DFT results

rev-vdW-DF2 run on TiS3, sheet finished: electron affinity = 5.3 eV